Mn6GaSn [P-6m2], no spin
functional: MS2
remark: doubtful: it includes the strain energy of another functional's geometry
energy relative to the ferromagnetic start: 427.9 meV per Mn atom

In2GaAlO6 [P-6m2], at 3 GPa
functional: WC
volume: 11.2 Å³ per atom

Pt₂Cu₃Al₃ [P6̄m2]
functional: SevenNet-l3i5 (machine-learned potential)
volume: 15.1 Å³ per atom

Sr₂Ti₂As₂OF₂ [I4/mmm]
functional: LAK
remark: doubtful: it includes the strain energy of another functional's geometry
formation energy: -2.60 eV per atom

WNb [Cmmm]
functional: GGA-PBE
density of states within about 0.2 eV of the Fermi level: 0.663 states/eV per atom
mean Fermi velocity: 7.106 10⁵ m/s
shear modulus (Hill average): 79.01 GPa
Young's modulus (Hill average): 213.2 GPa
Poisson's ratio (Hill average): 0.349
longitudinal speed of sound in a polycrystal: 5.004 km/s

cesium hexachlorobismuthate(III) [Fm3̄m]
functional: GGA-PBEsol
formation energy: -1.65 eV per atom

VTa₂NbN₄ [P3m1], under an applied pressure of 6 GPa
functional: PET-OMAD-S (machine-learned potential)
volume: 11.9 Å³ per atom

Cd5S2SeTe2 [I-4m2], +2.4% uniaxial strain along [001]
functional: Stillinger-Weber (force field)
energy relative to the unstrained cell: 2.922 meV/atom
uniaxial stress, positive in tension: 1.365 GPa